First-principles data

amorphous InGaZnO4 with 6.9 OH per nm², reaction O-H* + InCp → O-In* + CpH (first ligand exchange), 1.16 nm² cell
functional: HSE06-D3(BJ)//r2SCAN+rVV10
remark: r2SCAN+rVV10 missed its lab check on barriers; a higher saddle may lie on the way; one patch of a glass that a learned potential made
intrinsic activation energy (adsorbed state to transition state): 0.76 eV
transition state energy ETS referenced to the non-interacting reactants: -0.16 eV
reverse activation energy relative to the adsorbed products: 0.64 eV
overall energy barrier including desorption (largest rise from any state to a subsequent one): 0.76 eV

α-cristobalite SiO2(101) with 4.9 Si-CH3 per nm², etch step (*O)3Si(CH3) + HF(g) + NH3(g) → (*O)3SiF + CH4(g) + NH3(g) (HF replacing CH3, with NH3 as the proton's relay), 1.63 nm² cell
functional: RPBE//r2SCAN+rVV10
remark: r2SCAN+rVV10 missed its lab check on barriers
barrier height ΔE‡ above the adsorbed pre-reaction complex: 1.76 eV
transition state energy ETS referenced to the free reactants: 1.48 eV
reverse activation energy relative to the adsorbed products: 2.85 eV

H-passivated GaN(0001), reaction N2H4(g) + H* → N2H3* + H2(g) (exchange with a surface group; the molecule's H atom bonds to the surface group's H atom, and the rest of the molecule stays on the surface) at a surface Ga atom, H on three top atoms in four, 1.05 nm² cell
functional: rev-vdW-DF2//r2SCAN+rVV10
remark: not checked against measurements
ΔE‡ (from an intermediate): 1.61 eV
relative energy of the transition state (zero = separated reactants): -0.46 eV
Eb,rev from an intermediate state: 1.12 eV

Si(110) with a monolayer of H (one on each outermost Si atom), etch step (*Si)(*SiH)2SiH + F2(g) → (*Si)(*SiH)2SiF + HF(g) (F2 replacing H), 1.25 nm² cell
functional: r2SCAN+rVV10
remark: this method missed its lab check on barriers; a lower path may exist; for an etchant aimed at that atom, though a free one may go elsewhere; no saddle was found
E_act (measured from the beginning of the reaction pathway): 0.00 eV